Computed values

Calculations on a bilayer with ZrS₃ on top of ZrNCl with r2SCAN+rVV10 yield an interlayer binding energy of 14.1 meV/Å^2, a separation between the two sheets of 3.36 Å and a potential step due to the interface dipole of 0.0251 eV.
Calculations on WTeSe on HfSeS with r2SCAN+rVV10 yield an interlayer binding energy of 15.5 meV/Å^2, a separation between the two sheets of 3.41 Å and a potential step due to the interface dipole of -0.0467 eV.
With r2SCAN+rVV10, we obtain for a bilayer with MoSe₂ on top of PtSTe an interlayer binding energy of 16.0 meV/Å^2, a separation between the two sheets of 3.70 Å and a potential step due to the interface dipole of 0.0708 eV.
With r2SCAN+rVV10, we obtain for MoSeS on Cu2WS4 an interlayer binding energy of 14.4 meV/Å^2, a separation between the two sheets of 3.26 Å and a potential step due to the interface dipole of 0.0267 eV.